{"compound": "ordered Sn0.5Ge1.5PbSe3", "system": "ultrathin sheet", "method": "DFT-PBEsol", "enthalpy of mixing from the two-dimensional end members SnGeSe2 and PbGeSe2 of the same structure type [meV/atom]": -0.062}